First-principles data

Hf2PdSb3 (P-4m2) | DFT-r2SCAN (remark: metallic, and in good metals electrons carry most of the heat) | carrier thermal conductivity at room temperature according to the Wiedemann–Franz law 17 W m⁻¹ K⁻¹ | B/G ratio 2.84 | longitudinal sound velocity 3.95 km/s | transverse sound velocity 1.94 km/s | mean sound velocity vm 2.17 km/s | T_Debye 231 K | amorphous limit of the lattice thermal conductivity 0.55 W m⁻¹ K⁻¹
AgAuIn4 (P4/mmm) | DFT-r2SCAN (remark: metallic, and in good metals electrons carry most of the heat) | carrier thermal conductivity at room temperature according to the Wiedemann–Franz law 83 W m⁻¹ K⁻¹ | B/G ratio 3.01 | longitudinal sound velocity 3.15 km/s | transverse sound velocity 1.51 km/s | mean sound velocity vm 1.70 km/s | T_Debye 175 K | amorphous limit of the lattice thermal conductivity 0.41 W m⁻¹ K⁻¹
Gd1 Pd2 Si2 (I4/mmm) | DFT-r2SCAN (remark: metallic, and in good metals electrons carry most of the heat) | PBEsol Wiedemann-Franz electronic thermal conductivity κel at room temperature 37 W m⁻¹ K⁻¹ | B/G ratio 2.32 | longitudinal sound velocity 5.15 km/s | transverse sound velocity 2.69 km/s | mean sound velocity vm 3.01 km/s | T_Debye 348 K | amorphous limit of the lattice thermal conductivity 0.88 W m⁻¹ K⁻¹
B2 Re1 Ti2 (P4/mbm) | DFT-r2SCAN (remark: metallic, and in good metals electrons carry most of the heat) | carrier thermal conductivity at room temperature according to the Wiedemann–Franz law 64 W m⁻¹ K⁻¹ | B/G ratio 1.29 | longitudinal sound velocity 7.67 km/s | transverse sound velocity 4.73 km/s | mean sound velocity vm 5.22 km/s | T_Debye 697 K | amorphous limit of the lattice thermal conductivity 1.9 W m⁻¹ K⁻¹
Cu4 Ni1 Zr1 (F-43m) | DFT-r2SCAN (remark: metallic, and in good metals electrons carry most of the heat) | carrier thermal conductivity at room temperature according to the Wiedemann–Franz law 29 W m⁻¹ K⁻¹ | B/G ratio 2.57 | longitudinal sound velocity 5.40 km/s | transverse sound velocity 2.73 km/s | mean sound velocity vm 3.06 km/s | T_Debye 388 K | amorphous limit of the lattice thermal conductivity 1.1 W m⁻¹ K⁻¹
LiPdAl2 (Fm-3m) | DFT-r2SCAN (remark: metallic, and in good metals electrons carry most of the heat) | carrier thermal conductivity at room temperature according to the Wiedemann–Franz law 130 W m⁻¹ K⁻¹ | B/G ratio 1.86 | longitudinal sound velocity 6.30 km/s | transverse sound velocity 3.53 km/s | mean sound velocity vm 3.92 km/s | T_Debye 486 K | amorphous limit of the lattice thermal conductivity 1.3 W m⁻¹ K⁻¹
Cu1 Pd1 Sr1 Zn1 (R3m) | DFT-r2SCAN (remark: metallic, and in good metals electrons carry most of the heat) | carrier thermal conductivity at room temperature according to the Wiedemann–Franz law 60 W m⁻¹ K⁻¹ | B/G ratio 2.27 | longitudinal sound velocity 3.81 km/s | transverse sound velocity 2.01 km/s | mean sound velocity vm 2.24 km/s | T_Debye 241 K | amorphous limit of the lattice thermal conductivity 0.56 W m⁻¹ K⁻¹
Au3 Ge4 Ir1 La2 (P4mm) | DFT-r2SCAN (remark: metallic, and in good metals electrons carry most of the heat) | carrier thermal conductivity at room temperature according to the Wiedemann–Franz law 26 W m⁻¹ K⁻¹ | B/G ratio 2.78 | longitudinal sound velocity 3.94 km/s | transverse sound velocity 1.94 km/s | mean sound velocity vm 2.18 km/s | T_Debye 238 K | amorphous limit of the lattice thermal conductivity 0.58 W m⁻¹ K⁻¹
Co1 Ir1 Nb1 Ru1 (Pmmm) | DFT-r2SCAN (remark: metallic, and in good metals electrons carry most of the heat) | carrier thermal conductivity at room temperature according to the Wiedemann–Franz law 59 W m⁻¹ K⁻¹ | B/G ratio 1.92 | longitudinal sound velocity 5.75 km/s | transverse sound velocity 3.18 km/s | mean sound velocity vm 3.55 km/s | T_Debye 439 K | amorphous limit of the lattice thermal conductivity 1.2 W m⁻¹ K⁻¹
ErNiGa4 (Cmcm) | DFT-r2SCAN (remark: metallic, and in good metals electrons carry most of the heat) | carrier thermal conductivity at room temperature according to the Wiedemann–Franz law 34 W m⁻¹ K⁻¹ | B/G ratio 1.91 | longitudinal sound velocity 4.52 km/s | transverse sound velocity 2.51 km/s | mean sound velocity vm 2.79 km/s | T_Debye 327 K | amorphous limit of the lattice thermal conductivity 0.82 W m⁻¹ K⁻¹
Pd5 Sb1 Sc1 (P4/mmm) | DFT-r2SCAN (remark: metallic, and in good metals electrons carry most of the heat) | carrier thermal conductivity at room temperature according to the Wiedemann–Franz law 46 W m⁻¹ K⁻¹ | B/G ratio 2.69 | longitudinal sound velocity 4.78 km/s | transverse sound velocity 2.39 km/s | mean sound velocity vm 2.68 km/s | T_Debye 309 K | amorphous limit of the lattice thermal conductivity 0.80 W m⁻¹ K⁻¹
Y4AgZn (P4/mmm) | DFT-r2SCAN (remark: metallic, and in good metals electrons carry most of the heat) | carrier thermal conductivity at room temperature according to the Wiedemann–Franz law 6.8 W m⁻¹ K⁻¹ | B/G ratio 1.64 | longitudinal sound velocity 4.25 km/s | transverse sound velocity 2.47 km/s | mean sound velocity vm 2.74 km/s | T_Debye 272 K | amorphous limit of the lattice thermal conductivity 0.57 W m⁻¹ K⁻¹
Mg1 Pt2 Si2 (C2/m) | DFT-r2SCAN (remark: metallic, and in good metals electrons carry most of the heat) | carrier thermal conductivity at room temperature according to the Wiedemann–Franz law 31 W m⁻¹ K⁻¹ | B/G ratio 2.46 | longitudinal sound velocity 4.89 km/s | transverse sound velocity 2.51 km/s | mean sound velocity vm 2.81 km/s | T_Debye 329 K | amorphous limit of the lattice thermal conductivity 0.85 W m⁻¹ K⁻¹
B4 Sc1 Ta1 (Immm) | DFT-r2SCAN (remark: metallic, and in good metals electrons carry most of the heat) | carrier thermal conductivity at room temperature according to the Wiedemann–Franz law 100 W m⁻¹ K⁻¹ | B/G ratio 1.01 | longitudinal sound velocity 8.70 km/s | transverse sound velocity 5.69 km/s | mean sound velocity vm 6.23 km/s | T_Debye 880 K | amorphous limit of the lattice thermal conductivity 2.5 W m⁻¹ K⁻¹
As2 Sc3 (Pnma) | DFT-r2SCAN (remark: metallic, and in good metals electrons carry most of the heat) | carrier thermal conductivity at room temperature according to the Wiedemann–Franz law 8.3 W m⁻¹ K⁻¹ | B/G ratio 1.56 | longitudinal sound velocity 6.06 km/s | transverse sound velocity 3.56 km/s | mean sound velocity vm 3.95 km/s | T_Debye 429 K | amorphous limit of the lattice thermal conductivity 0.98 W m⁻¹ K⁻¹
MgAg3 (P63/mmc) | DFT-r2SCAN (remark: metallic, and in good metals electrons carry most of the heat) | carrier thermal conductivity at room temperature according to the Wiedemann–Franz law 210 W m⁻¹ K⁻¹ | B/G ratio 2.93 | longitudinal sound velocity 3.94 km/s | transverse sound velocity 1.91 km/s | mean sound velocity vm 2.14 km/s | T_Debye 246 K | amorphous limit of the lattice thermal conductivity 0.64 W m⁻¹ K⁻¹
Cd1 Pd5 Se1 (P4/mmm) | DFT-r2SCAN (remark: metallic, and in good metals electrons carry most of the heat) | carrier thermal conductivity at room temperature according to the Wiedemann–Franz law 28 W m⁻¹ K⁻¹ | B/G ratio 3.14 | longitudinal sound velocity 4.45 km/s | transverse sound velocity 2.10 km/s | mean sound velocity vm 2.37 km/s | T_Debye 277 K | amorphous limit of the lattice thermal conductivity 0.75 W m⁻¹ K⁻¹
Pt1 Rh3 (Pm-3m) | DFT-r2SCAN (remark: metallic, and in good metals electrons carry most of the heat) | carrier thermal conductivity at room temperature according to the Wiedemann–Franz law 120 W m⁻¹ K⁻¹ | B/G ratio 1.98 | longitudinal sound velocity 5.63 km/s | transverse sound velocity 3.09 km/s | mean sound velocity vm 3.45 km/s | T_Debye 425 K | amorphous limit of the lattice thermal conductivity 1.1 W m⁻¹ K⁻¹
IrPtCuAl (F-43m) | DFT-r2SCAN (remark: metallic, and in good metals electrons carry most of the heat) | carrier thermal conductivity at room temperature according to the Wiedemann–Franz law 140 W m⁻¹ K⁻¹ | B/G ratio 2.75 | longitudinal sound velocity 4.86 km/s | transverse sound velocity 2.41 km/s | mean sound velocity vm 2.70 km/s | T_Debye 339 K | amorphous limit of the lattice thermal conductivity 0.95 W m⁻¹ K⁻¹
Rh3 W1 (P6_3/mmc) | DFT-r2SCAN (remark: metallic, and in good metals electrons carry most of the heat) | carrier thermal conductivity at room temperature according to the Wiedemann–Franz law 34 W m⁻¹ K⁻¹ | B/G ratio 2.12 | longitudinal sound velocity 5.92 km/s | transverse sound velocity 3.18 km/s | mean sound velocity vm 3.56 km/s | T_Debye 439 K | amorphous limit of the lattice thermal conductivity 1.2 W m⁻¹ K⁻¹
Mo1 Pt1 Rh1 Ru1 (Pmmm) | DFT-r2SCAN (remark: metallic, and in good metals electrons carry most of the heat) | carrier thermal conductivity at room temperature according to the Wiedemann–Franz law 35 W m⁻¹ K⁻¹ | B/G ratio 1.82 | longitudinal sound velocity 6.08 km/s | transverse sound velocity 3.42 km/s | mean sound velocity vm 3.81 km/s | T_Debye 466 K | amorphous limit of the lattice thermal conductivity 1.2 W m⁻¹ K⁻¹
C1 Hf2 In1 (R3m) | DFT-r2SCAN (remark: metallic, and in good metals electrons carry most of the heat) | carrier thermal conductivity at room temperature according to the Wiedemann–Franz law 59 W m⁻¹ K⁻¹ | B/G ratio 1.40 | longitudinal sound velocity 4.84 km/s | transverse sound velocity 2.92 km/s | mean sound velocity vm 3.23 km/s | T_Debye 370 K | amorphous limit of the lattice thermal conductivity 0.88 W m⁻¹ K⁻¹ [lab value: C1 Hf2 In1 (211 MAX phase, P63/mmc): Debye temperature 330 K (calorimetric)]
fcc Ir (Fm-3m) | DFT-r2SCAN (remark: metallic, and in good metals electrons carry most of the heat) | carrier thermal conductivity at room temperature according to the Wiedemann–Franz law 160 W m⁻¹ K⁻¹ | B/G ratio 1.59 | longitudinal sound velocity 5.57 km/s | transverse sound velocity 3.26 km/s | mean sound velocity vm 3.62 km/s | T_Debye 445 K | amorphous limit of the lattice thermal conductivity 1.1 W m⁻¹ K⁻¹ [lab value: longitudinal speed of sound 5.444 km/s (298 K, quasi-isotropic), transverse speed of sound 3050 m/s (fcc), Debye temperature 420 K (calorimetric, limit T to 0 K)]
Cu3BS4 (I-42m) | DFT-r2SCAN (remark: metallic, and in good metals electrons carry most of the heat) | carrier thermal conductivity at room temperature according to the Wiedemann–Franz law 23 W m⁻¹ K⁻¹ | B/G ratio 2.64 | longitudinal sound velocity 5.97 km/s | transverse sound velocity 2.99 km/s | mean sound velocity vm 3.36 km/s | T_Debye 400 K | amorphous limit of the lattice thermal conductivity 1.1 W m⁻¹ K⁻¹